Calculated properties

* platinum dialuminide [Fm-3m], fluorite-type structure, in compression along [100], other stresses relaxed: r2SCAN meta-GGA distance between the Al-Al neighbours that the load stretches most (at 0% compressive strain) 2.949 Å, distance between the Al-Al neighbours that the load stretches most (at 0.8% compressive strain) 2.959 Å, distance between the Al-Al neighbours that the load stretches most (at 2% compressive strain) 2.972 Å, distance between the Al-Al neighbours that the load stretches most (at 4% compressive strain) 2.995 Å, distance between the Al-Al neighbours that the load stretches most (at 6% compressive strain) 3.017 Å, distance between the Al-Al neighbours that the load stretches most (at 8% compressive strain) 3.038 Å
* fluorinated (-111)-oriented surface of monoclinic-phase HfO2 with fluorine at 18.3 atoms per square nanometre, one impact of a neutral 25 eV Ar atom, incident along the normal, on a line that passes 1.88 Å from F 1.8 Å above the top and 1.18 Å from F 1.2 Å above the top, slab at 0 K, depths below the host's highest atom, negative above it: r²SCAN molecular dynamics (remark: the total energy wasn't well conserved; one trajectory, not a mean) kinetic energy of the slab (at 279.4 fs) 8.22 eV, kinetic energy of the slab (at 530.9 fs) 5.93 eV
* Au [Fm-3m], free-standing 0.71 nm thick (111) film, 3 atomic layers, with 6.8 H atoms/nm² adsorbed in an ordered layer on the top face, 300 K, current along [1-21]: PBEsol + non-self-consistent spin-orbit coupling on rescaled r²SCAN geometries (remark: not checked against measurements) ballistic conductance per width (Fermi level shifted by -0.2 eV) 6.77 G₀/nm, ballistic conductance per width (Fermi level shifted by -0.1 eV) 7.06 G₀/nm, ballistic conductance per width (Fermi level shifted by +0.1 eV) 6.34 G₀/nm, ballistic conductance per width (Fermi level shifted by +0.2 eV) 6.20 G₀/nm
* reaction 1/2 [Cu(iPr-amd)]2(g) + 2 Al(CH3)3(g) → CuAl(s) + Al(iPr-amd)(CH3)2(g) + 4 CH3(g), iPr-amd: N,N'-diisopropylacetamidinate: optB88-vdW//rev-vdW-DF2 (remark: this method missed its lab check, putting depositions too far uphill) electronic reaction energy 4.68 eV, reaction free energy with each gas at 1 bar (200 °C) 2.81 eV, reaction free energy with each gas at 1 bar (300 °C) 2.48 eV, reaction free energy with each gas at 1 bar (400 °C) 2.16 eV
* fluorinated rutile SnO2(110), with 4.7 terminal F and 4.7 bridging F per nm², surface F atom (bonded to Mo of the adsorbate; 0.9 Å above the adsorbate-free surface's top heavy atom) beside reacted MoO2Cl2 (turned into Cl2FMoO2 (with F from the slab, on F and Sn)), coverage 0.78 per nm²: r²SCAN ΔSCF on r²SCAN+rVV10 geometries (remark: its lab check passed, but had no case like this; other products may be lower) core-level F 1s binding energy (from the vacuum level of the adsorbate-free surface, calibrated to one measured line) 690.72 eV
* the gas-phase ligand exchange Nb(N(CH3)2)5 + SiH2Cl2 → Nb(N(CH3)2)4Cl + SiH2ClN(CH3)2: PW6B95-D3(BJ)//ωB97X-D3(BJ) (remark: not checked against measurements) activation enthalpy at 298 K (from separated reactants, singlet path) 8.3 kJ/mol
* quartz (silicon(IV) oxide) [P3221], K_i-C_O associate, charge +1, spin 1, about C1 symmetry, nucleus: K with 6 O at 2.43 to 2.85 Å and 1 C at 2.75 Å, part of the defect, 2.75 Å from the atom with the most spin: HSE06 hybrid DFT (remark: the isotropic part lacks core polarization) principal ³⁹K hyperfine value (smallest in size) 5.24 MHz, principal ³⁹K hyperfine value (middle in size) 5.34 MHz, principal ³⁹K hyperfine value (largest in size) 8.57 MHz
* interstitial C near the interface of SiO2 on the polar faces of 4H-SiC (model 3), 3.6 Å into the 4H-SiC from interface 2, the C face, (000-1), of 4H-SiC against SiO2, bonded to 1 C + 3 Si at charge +2, bonded to 1 C + 3 Si at charge -2: HSE06 hybrid DFT (remark: one site in one model; includes a wider rearrangement of the stack; not converged with the cell's size; its depth differs with its charge; this method missed its lab check) vertical level above valence band of 4H-SiC (charge -1 to -2) 3.17 eV, relaxation energy after the vertical transition (charge -1 to -2) 0.69 eV, vertical level above valence band of 4H-SiC (charge -2 to -1) 1.80 eV, relaxation energy after the vertical transition (charge -2 to -1) 0.68 eV, mass-weighted displacement ΔQ between the charge states (-1/-2) 2.2 amu^½ Å
* otherwise H-terminated Si(110), band of the Si-H stretch of SiH bonded to Ge and two Si (2 modes per cell) at the reacting site after the step Si2H6(g) → Si2H5* + H* (at two bonded surface atoms (bare Si and bare Ge)), 1.3 nm² cell: DFT (PBEsol) (remark: not checked against measurements; the product may have lower forms) infrared intensity (per cell, field normal to the surface) 7.3 km/mol
* amorphous InGaO_x (In/Ga = 1/1), O atom (bonded to 1 In and 2 Ga; 2.57 Å from the defect) at interstitial H (charge -1; as a hydroxyl; nearest metals Ga at 2.3 Å, Ga at 2.5 Å, In at 2.5 Å, In at 3.2 Å and In at 3.2 Å): r2SCAN meta-GGA (remark: such values missed their lab check; a learned potential made the glass; metals trap two of the electrons, and in HSE06 such forms are almost never as stable as charge +1; includes a lasting rearrangement of the glass) quadrupole coupling C_Q of ¹⁷O 4.89 MHz, field-gradient asymmetry η 0.56
* surface reaction CH3CH2OH(ads) + F(ads) → CH3CH2O(ads) + HF(ads) on Ru(0001) bearing 11.8 preadsorbed F per nm², 1.02 nm² cell: harmonic transition-state theory on optB88-vdW//rev-vdW-DF2 (remark: the same calculation in rev-vdW-DF2 missed its lab check on clean surfaces' barriers) log10 of the forward rate constant in s⁻¹ (200 °C, per site at unit coverages) 0.4, log10 of the forward rate constant in s⁻¹ (300 °C, per site at unit coverages) 2.6, log10 of the forward rate constant in s⁻¹ (400 °C, per site at unit coverages) 4.2
* 4H-carborundum, Si-site vanadium complexed with C-site P, 4H polytype, charge +1, spin 1/2, on the quasi-cubic site of C and the quasi-cubic site of Si, about Cs symmetry, nucleus: C with 3 Si at 1.86 Å and 1 V at 1.96 Å, 1.96 Å from the atom with the most spin, mean of 2 alike: HSE06 hybrid DFT isotropic ¹³C hyperfine coupling a -14.2 MHz, axial ¹³C hyperfine coupling b (A∥ = a + 2b) 2.86 MHz, net spin on the atom (in its Voronoi cell) 0.004 electrons, net s spin on the atom (in its PAW sphere) -0.002 electrons, net p spin on the atom (in its PAW sphere) -0.006 electrons
* C_O with added H near the a-HfO2/a-In3GaZn2O8 interface, 6.4 Å into the amorphous In3GaZn2O8 from interface 2: TASK (remark: one site in one model; one charge is only metastable; the passivant doesn't stay bonded at the defect; includes a wider rearrangement of the stack; the same calculation in HSE06 missed its lab check) transition level above valence band of amorphous In3GaZn2O8 (+5/+4) 3.41 eV
* low-density a-InGaZnO4 (ρ = 5.24 g/cm³), O atom (neighbours Ga at 1.90 Å (which has 4 O), Ga at 1.93 Å (5 O), In at 2.06 Å (4 O); 2.32 Å from the defect) at an O vacancy (charge +2; the missing O was bonded to 1 In, 1 Ga and 1 Zn; nearest metals Ga at 2.1 Å, In at 2.4 Å, Zn at 2.4 Å, Zn at 2.8 Å and In at 3.2 Å), 1 eV broadening, energy scale calibrated to ZnO's measured peak: r²SCAN with half a core hole (remark: such values missed their lab check; a learned potential made the glass) onset of the O K-edge absorption (where the cross-section reaches 0.25 Mb) 531.80 eV, centroid of the O K-edge absorption (over 528 to 548 eV) 538.79 eV, peak energy of the O K-edge absorption (1st of 2 peaks) 537.7 eV, peak energy of the O K-edge absorption (2nd of 2 peaks) 539.4 eV
* acac⁻ formation by DEA to gaseous PdF(acac), with PdF as the neutral co-fragment, acac: acetylacetonato: r²SCAN-D4//ωB97X-D3(BJ) (remark: not checked against measurements) thermochemical threshold energy at 0 K 0.50 eV
* ordered In0.5Al0.5P [P-4m2], point defect Sn_P: G0W0 from r²SCAN + r²SCAN relaxation energies (remark: not converged with the cell's size; not checked against measurements) transition level above valence band (+1/0) 0.56 eV, transition level above valence band (0/-1) 1.03 eV
* NH2/OH/NH-terminated a-Si2N2O (1.7, 3.4 and 3.4 groups/nm², respectively), etch step (*O)2Si(OH)2 + H2O(g) → (*O)Si(OH)3 + *OH (H2O breaking the Si-O back bond, with a neighbouring group of the surface as the proton's relay; once the site has reacted with 1 H2O), at the Si that starts bonded to O at 1.60, O at 1.63, O at 1.63 and O at 1.63 Å, whose 1.63 Å bond breaks, 1.18 nm² cell: HSE06-D3(BJ)//r²SCAN+rVV10 (remark: one patch of a glass that a learned potential made; one site of one small amorphous model; the surface is metastable, as it has a lower form) computed gap of the thin slab with its surface states (before the step) 5.28 eV, highest occupied level of the slab (before the step, relative to vacuum) -6.56 eV, lowest unoccupied level of the slab (before the step, relative to vacuum) -1.28 eV
* bare β-Si3N4(10-10), surface N atom (bonded to 3 Si; 2.0 Å below the adsorbate-free surface's top heavy atom; N-Si 1.74 to 1.77 Å; one of 2 alike) beside reacted SiH4 (split into SiH3 (on N) and H (on Si)), coverage 0.76 per nm²: PBEsol ΔSCF on r²SCAN+rVV10 geometries (remark: its lab check passed, but had no case like this; other products may be lower) core-level N 1s binding energy (from the vacuum level of the adsorbate-free surface, calibrated to one measured line) 403.38 eV, core-level N 1s binding-energy shift (relative to the substrate's own line) -0.28 eV
* gas-phase dissociative ionization e⁻ + BMe2(SMe) → BMe2 + SMe⁺ (rearranged) + 2 e⁻: r²SCAN-D4//ωB97X-D3(BJ) (remark: not checked against measurements) thermochemical threshold energy at 0 K 12.33 eV
* a free-standing (010) film of 6 cation layers cut from non-polar orthorhombic (Pbcn) Hf0.5Zr0.5O2, indexed on a 4.9 × 5.7 × 5.2 Å cell, Hf and Zr in alternate planes, with 1 H2O taken up on each face per 26 Å² cell: r²SCAN on r²SCAN+rVV10 geometries (remark: the same calculation in r2SCAN+rVV10 missed its lab check; the bare film is only metastable; it may have no barrier to the lower form; only metastable) energy change from the bare film (per H2O taken up, negative if favorable) -1.331 eV
* dissociation of adsorbed NiCl2 into adsorbed NiCl and Cl on N(CH3)2-precovered Ni/Si-terminated NiSi(111) (3.5 N(CH3)2/nm²), 1.16 nm² cell: rev-vdW-DF2 (remark: this method missed its lab check on clean surfaces' barriers; the layer rearranges into a higher form than its reference, and a lower one may exist; it may split as it lands) activation barrier from the adsorbed reactant 0.47 eV
* bilayer of PtSSe (Se-Pt-S from the bottom) on PtSe2 in AbC BaC stacking, sites lettered from the bottom, anions in capitals, strained to a common lattice: HSE06 on r²SCAN+rVV10 geometries (remark: not checked against measurements) valence band maximum relative to the vacuum above (at 0.24 of the way from Γ to K) -6.506 eV, share of the valence band maximum on layer 1 from the bottom 53 %, share of the valence band maximum on layer 2 from the bottom 47 %, conduction band minimum relative to the vacuum above (at 0.50 of the way from Γ to M) -5.057 eV, share of the conduction band minimum on layer 1 from the bottom 61 %, share of the conduction band minimum on layer 2 from the bottom 39 %
* amorphous GaZnO_x (Ga/Zn = 2/1), H on metal at an O vacancy holding one H (charge -1; with two electrons trapped on metals): HSE06 on r²SCAN geometries (remark: such values missed their lab check, which had only other elements; a learned potential made the glass; some sites may ionize in a larger cell; some sites include a lasting rearrangement of the glass) size of the quadrupole coupling C_Q of ²H (mean over 26 sites) 0.073 MHz, size of the quadrupole coupling C_Q of ²H (lowest of 26 sites) 0.036 MHz, size of the quadrupole coupling C_Q of ²H (highest of 26 sites) 0.096 MHz, scatter (1σ) of the size of the quadrupole coupling C_Q of ²H (over 26 sites) 0.017 MHz, size of the quadrupole coupling C_Q of ²H (mean over the 5 sites where it's bonded to 1 Ga) 0.076 MHz, size of the quadrupole coupling C_Q of ²H (mean over the 8 sites where it's bonded to 2 Ga) 0.076 MHz
* β-ZrF4(100) with one added ZrF4 unit, reaction Zr(OCH3)2* + F* + CH3OH(g) → Zr(OCH3)3* + HF(g) at the added Zr atom (originally bonded to 6 F), 1.54 nm² cell: HSE06-D3(BJ)//r²SCAN+rVV10 (remark: not checked against measurements) reaction energy of the ligand's uptake 0.01 eV
* Pca2₁ HfO2 with Ba on 6.25% and Nb on 12.5% of the cation sites, stress-free, one quasi-random Hf26Nb4Ba2O64 cell, single domain, axis 1 the long one and 3 along the polarization as counted from fluorite: r²SCAN+rVV10 clamped-ion piezoelectric constant e33 0.61 C/m², internal-strain part of the piezoelectric constant e33 -2.01 C/m², clamped-ion elastic constant C33 425 GPa
* Si(OEt)4 adsorbed on fluorinated anatase TiO2(101), with 5.2 terminal F and 5.2 bridging F per nm², coverage 0.86 per nm², intact: rev-vdW-DF2//r²SCAN+rVV10 (remark: not checked against measurements; the gap nearly closes, so it's sensitive to the cell and method) adsorption energy (negative if bound) -0.50 eV
* gaseous Ru(vtms)(CO)4, name: tetracarbonyl(vinyltrimethylsilane)ruthenium: binary-encounter-Bethe (BEB) theory on G0W0 levels//ωB97X-D3(BJ) (remark: not checked against measurements) peak total electron-impact ionization cross section 36.4 Å², electron energy at the peak of the ionization cross section 78 eV
* copper dialuminide [I4/mcm], randomly distributed Ni_Cu substitutional defects, 6.2 per 100 lattice sites, or 19% of the Cu sites: r²SCAN on PBEsol geometries density of states at the Fermi level 0.36 states/(eV atom)
* diamond (carbon), N–vacancy pair moving on the C sublattice, path: the lowest for long-range travel, charge -1: HSE06 hybrid DFT (remark: a change of spin could lower the barrier; a rival form or path lies close; the same calculation in r2SCAN missed its lab check) migration volume (positive if pressure raises the barrier) 0.1 Å³, slope of the migration barrier with tensile biaxial strain in the (001) plane (minimum over orientations) -175 meV/%, slope of the migration barrier with tensile biaxial strain in the (001) plane (maximum over orientations) 82 meV/%, slope of the migration barrier with tensile strain under uniaxial stress along [110] (minimum over orientations) -343 meV/%, slope of the migration barrier with tensile strain under uniaxial stress along [110] (maximum over orientations) 169 meV/%
* cubic SrTiO3 (Pm-3m) doped with Sb on 6.25% of the Ti sites (1.0×10²¹ cm⁻³), periodic array of neutral dopants, at the undoped r2SCAN lattice, no spin-orbit coupling: HSE06 on r²SCAN geometries (remark: this method missed its lab check; forms that distort the whole host were lower) optical effective mass (undoped host with as many electrons in rigid bands) 0.692 m_e, unscreened plasma energy (undoped host with as many electrons in rigid bands) 1.45 eV
* pristine Cu(111), O atom (bonded to C and Si; one of 2 alike) of intact adsorbed SiPh(OMe)3, coverage 0.67 per nm²: r²SCAN ΔSCF on r²SCAN+rVV10 geometries (remark: not checked against measurements; the hole is probably overscreened in this small cell; a charge-transfer final state, so the main line may lie higher) core-level O 1s binding-energy shift (relative to O bonded to C and Si in gaseous SiPh(OMe)3, after adding the adsorbate-free surface's work function) 0.27 eV, final-state (screening) part of the O 1s shift (relative to O bonded to C and Si in gaseous SiPh(OMe)3, after adding the adsorbate-free surface's work function) -1.50 eV
* TaN(100) slab (cubic polymorph), initially bare, with H surface coverage of 20.8 atoms per square nanometre, removal of one surface atom as Ta(g), 0.77 nm² cell: r²SCAN+rVV10 (remark: not checked against measurements; a rebuilt layer, which a real surface needn't reach; an upper bound; r2SCAN+rVV10's magnetism here may be an artefact; the slab may be too thin; the starting surface has a lower form) removal energy (at the easiest site found, with any ligands taken from the surface) 10.96 eV